Simulation summary

We ran r²SCAN on Sb_Si at the extrinsic Frank partial in Si [Fd3̄m] (Burgers vector 1/3⟨111⟩, line along ⟨110⟩, fault plane (111), core structure: 5/7 ring, with every atom fourfold, one defect per 15.4 Å of line) and found that its distance from Sb to its nearest atom (in the bulk, charge +1) is 2.56 Å and its Löwdin charge of Sb (in the bulk, charge +1) is 0.34 e.